Computed values

Crystal; Space group; System; Theory; Remark; Result
CoGaAl2; Cmcm; -; PBEsol; without LO-TO splitting; top zone-centre optical mode 408 1/cm
GaNi2Sc2; Immm; on the lattice of Sc2Ni2Si; PBEsol; -; lowest zone-center optical phonon frequency (negative if imaginary) 105.7 1/cm